- triclinic C<sub>28</sub>H<sub>28</sub>CuN<sub>14</sub> in P-1: r²SCAN+rVV10 electrons per atom (filled shells, Cu 3d) 9.3, band centre from the valence band top (filled shells, Cu 3d) -2.44 eV, electrons per atom (filled shells, C 2p) 2.8, band centre from the valence band top (filled shells, C 2p) -5.88 eV, electrons per atom (filled shells, N 2p) 3.3, band centre from the valence band top (filled shells, N 2p) -5.03 eV
- tetragonal Ir1 Ni6 Pd1 in P4/mmm: DFT-r2SCAN electrons per atom (filled shells, Ni 3d) 8.7, band centre from the Fermi level (filled shells, Ni 3d) -2.28 eV, electrons per atom (filled shells, Ir 5d) 8.1, band centre from the Fermi level (filled shells, Ir 5d) -3.50 eV, electrons per atom (filled shells, Pd 4d) 9.4, band centre from the Fermi level (filled shells, Pd 4d) -3.53 eV
- orthorhombic Rh5 Sb3 Y2 in Cmc2<sub>1</sub>: DFT-r2SCAN electrons per atom (filled shells, Y 4d) 2.1, band centre from the Fermi level (filled shells, Y 4d) -2.72 eV, electrons per atom (filled shells, Rh 4d) 8.5, band centre from the Fermi level (filled shells, Rh 4d) -2.42 eV, electrons per atom (filled shells, Sb 5s) 1.4, band centre from the Fermi level (filled shells, Sb 5s) -10.57 eV
- tetragonal Cu1 La1 Pt2 Sc1 in I-4m2: DFT-r2SCAN electrons per atom (filled shells, Pt 5d) 9.0, band centre from the Fermi level (filled shells, Pt 5d) -3.59 eV, electrons per atom (filled shells, Cu 3d) 9.7, band centre from the Fermi level (filled shells, Cu 3d) -2.79 eV
- CaPd4Bi in F-43m: DFT-r2SCAN electrons per atom (filled shells, Pd 4d) 9.4, band centre from the Fermi level (filled shells, Pd 4d) -2.81 eV, electrons per atom (filled shells, Bi 6s) 1.9, band centre from the Fermi level (filled shells, Bi 6s) -11.13 eV, electrons per atom (filled shells, Bi 6p) 3.3, band centre from the Fermi level (filled shells, Bi 6p) -3.61 eV
- D022 titanium trialuminide in I4/mmm: DFT-r2SCAN electrons per atom (filled shells, Ti 3d) 3.1, band centre from the Fermi level (filled shells, Ti 3d) -1.43 eV, electrons per atom (filled shells, Al 3p) 2.2, band centre from the Fermi level (filled shells, Al 3p) -3.53 eV
- triclinic C<sub>14</sub>H<sub>10</sub>ClNO<sub>6</sub> in P-1: r²SCAN+rVV10 electrons per atom (filled shells, C 2p) 2.6, band centre from the valence band top (filled shells, C 2p) -5.23 eV, electrons per atom (filled shells, H 1s) 0.6, band centre from the valence band top (filled shells, H 1s) -6.75 eV, electrons per atom (filled shells, O 2p) 4.6, band centre from the valence band top (filled shells, O 2p) -4.84 eV
- Pr2SiO4(CN2) in P-1: DFT-r2SCAN electrons per atom (filled shells, Pr 5d) 1.2, band centre from the valence band top (filled shells, Pr 5d) -3.55 eV, electrons per atom (filled shells, Si 3p) 0.8, band centre from the valence band top (filled shells, Si 3p) -4.62 eV, electrons per atom (filled shells, C 2p) 1.9, band centre from the valence band top (filled shells, C 2p) -4.54 eV
- orthorhombic Ga1 La1 Rh2 in Pmmn: DFT-r2SCAN electrons per atom (filled shells, Ga 4s) 1.2, band centre from the Fermi level (filled shells, Ga 4s) -7.08 eV, electrons per atom (filled shells, Ga 4p) 2.1, band centre from the Fermi level (filled shells, Ga 4p) -3.06 eV
- C16H14N2OS in P21: r²SCAN+rVV10 electrons per atom (filled shells, N 2p) 3.5, band centre from the valence band top (filled shells, N 2p) -3.91 eV, electrons per atom (filled shells, S 3p) 3.9, band centre from the valence band top (filled shells, S 3p) -2.92 eV
- trigonal C1 Ga1 Mo1 Nb1 in P-3m1: DFT-r2SCAN electrons per atom (filled shells, Nb 4d) 4.1, band centre from the Fermi level (filled shells, Nb 4d) -3.38 eV, electrons per atom (filled shells, Mo 4d) 5.2, band centre from the Fermi level (filled shells, Mo 4d) -3.49 eV, electrons per atom (filled shells, Ga 4s) 1.1, band centre from the Fermi level (filled shells, Ga 4s) -6.74 eV
- hexagonal La1 Mg1 Zn4 in P6/mmm: DFT-r2SCAN electrons per atom (filled shells, La 5d) 2.8, band centre from the Fermi level (filled shells, La 5d) -1.55 eV, electrons per atom (filled shells, La 4f) 0.1, band centre from the Fermi level (filled shells, La 4f) -1.33 eV, electrons per atom (filled shells, Zn 3d) 10, band centre from the Fermi level (filled shells, Zn 3d) -7.32 eV
- monoclinic Ce1 Cl6 Cu1 K1 in C2/c: r²SCAN+rVV10 electrons per atom (filled shells, K 3p) 6.0, band centre from the Fermi level (filled shells, K 3p) -12.94 eV, electrons per atom (filled shells, Ce 5d) 1.7, electrons per atom (filled shells, Ce 4f) 1.2, band centre from the Fermi level (filled shells, Ce 4f) -0.75 eV, electrons per atom (filled shells, Cu 3d) 9.5
- HfFeAl in Amm2: DFT-r2SCAN electrons per atom (filled shells, Hf 5d) 3.1, band centre from the Fermi level (filled shells, Hf 5d) -2.09 eV, electrons per atom (filled shells, Fe 3d) 6.8, band centre from the Fermi level (filled shells, Fe 3d) -2.42 eV, electrons per atom (filled shells, Al 3p) 2.5, band centre from the Fermi level (filled shells, Al 3p) -3.31 eV
- monoclinic Al2 Cu2 S1 Se3 in C2: DFT-r2SCAN electrons per atom (filled shells, Cu 3d) 9.8, band centre from the valence band top (filled shells, Cu 3d) -1.60 eV, electrons per atom (filled shells, Al 3p) 1.6, electrons per atom (filled shells, Se 4p) 4.7, band centre from the valence band top (filled shells, Se 4p) -3.78 eV, electrons per atom (filled shells, S 3p) 4.8
- trigonal Ag1 Ga1 O8 Se2 in P-3: DFT-r2SCAN electrons per atom (filled shells, Se 4p) 1.4, band centre from the valence band top (filled shells, Se 4p) -5.93 eV, electrons per atom (filled shells, O 2p) 4.8, band centre from the valence band top (filled shells, O 2p) -2.87 eV
- orthorhombic Ir1 Mg1 Ni2 in Cmmm: DFT-r2SCAN electrons per atom (filled shells, Ni 3d) 8.9, band centre from the Fermi level (filled shells, Ni 3d) -1.81 eV, electrons per atom (filled shells, Ir 5d) 8.1, band centre from the Fermi level (filled shells, Ir 5d) -3.33 eV
- orthorhombic C<sub>4</sub>H<sub>6</sub>ClNO<sub>6</sub>S<sub>2</sub> in P2<sub>1</sub>2<sub>1</sub>2<sub>1</sub>: r²SCAN+rVV10 electrons per atom (filled shells, C 2p) 2.7, band centre from the valence band top (filled shells, C 2p) -4.70 eV, electrons per atom (filled shells, H 1s) 0.6, band centre from the valence band top (filled shells, H 1s) -4.70 eV, electrons per atom (filled shells, O 2p) 4.7, band centre from the valence band top (filled shells, O 2p) -2.92 eV
- tetragonal Hg3 Os1 Sc4 in P4/mmm: DFT-r2SCAN electrons per atom (filled shells, Sc 3d) 2.0, band centre from the Fermi level (filled shells, Sc 3d) -1.88 eV, electrons per atom (filled shells, Os 5d) 7.2, band centre from the Fermi level (filled shells, Os 5d) -2.17 eV, electrons per atom (filled shells, Hg 5d) 9.9, band centre from the Fermi level (filled shells, Hg 5d) -7.86 eV
- hexagonal B1 Ge2 Ru3 Sc3 in P-62m: DFT-r2SCAN electrons per atom (filled shells, Sc 3d) 1.9, band centre from the Fermi level (filled shells, Sc 3d) -2.17 eV, electrons per atom (filled shells, Ru 4d) 7.3, band centre from the Fermi level (filled shells, Ru 4d) -2.23 eV, electrons per atom (filled shells, Ge 4s) 1.4, band centre from the Fermi level (filled shells, Ge 4s) -8.96 eV
- orthorhombic C<sub>7</sub>H<sub>7</sub>I<sub>2</sub>N in Pbcn: r²SCAN+rVV10 electrons per atom (filled shells, I 5p) 4.9, band centre from the valence band top (filled shells, I 5p) -1.62 eV
- tetragonal Co2 Ga1 Sc5 in I4/mcm: DFT-r2SCAN electrons per atom (filled shells, Ga 4p) 2.9, band centre from the Fermi level (filled shells, Ga 4p) -1.89 eV
- NASICON-type AgSn<sub>2</sub>(PO<sub>4</sub>)<sub>3</sub>: DFT-r2SCAN electrons per atom (filled shells, P 3p) 1.0, band centre from the valence band top (filled shells, P 3p) -6.02 eV, electrons per atom (filled shells, O 2p) 5.1, band centre from the valence band top (filled shells, O 2p) -3.72 eV
- tetragonal Mg1 Pd2 Pt5 in I4/mmm: DFT-r2SCAN electrons per atom (filled shells, Pd 4d) 9.3, band centre from the Fermi level (filled shells, Pd 4d) -2.69 eV, electrons per atom (filled shells, Pt 5d) 9.0, band centre from the Fermi level (filled shells, Pt 5d) -3.32 eV